Simulation summary

* ferroelectric LiNbO3 [R3c]: PET-OMat-S+D3(BJ) (machine-learned potential) directionally averaged lattice thermal conductivity κL at 300 K 4.683 W m⁻¹ K⁻¹, κph(300 K) perpendicular to the c axis 4.296 W m⁻¹ K⁻¹, c-axis phonon thermal conductivity κph at T = 300 K 5.458 W m⁻¹ K⁻¹, isotopically pure lattice thermal conductivity κ_pure at 300 K, averaged over x, y and z 4.694 W m⁻¹ K⁻¹; vs expt.: thermal conductivity = 4.6 W/(m K), thermal conductivity = 4.5 W/(m K) (single crystal, in the basal plane, 300 K), thermal conductivity = 4.4 W/(m K) (single crystal, along c, 300 K)